Computed values

At the HSE06-D3(BJ)//r2SCAN+rVV10 level, the etch step (*O)SiF3 + HCl(g) + NH3(g) → *OH + NH3(g) + SiClF3(g) (HCl breaking the last Si-O back bond, with NH3 as the proton's relay; once the site has reacted with 2 HF) on OH-terminated SiO2(101) (α-cristobalite, single silanols, 4.9 OH nm⁻²) (A_cell = 1.63 nm²) (remark: not checked against measurements; a better way to the gas may need less) shows an energy required to desorb both gaseous products of 1.14 eV.